DFT results

| Compound | Symmetry | System | Functional | Remark | Surface formation energy [J/m²] |
|---|---|---|---|---|---|
| tetragonal Ca$_2$ZnN$_2$ | I4/mmm | (110) facet, 10.0 Å thin film | r²SCAN | doubtful: it includes the strain energy of another functional's geometry | 0.68 |
| monoclinic FeMoSi$_2$ | P2$_1$ | (100) facet, 14.0 Å thin film | PET-OMat-S (machine-learned potential) | - | 2.59 |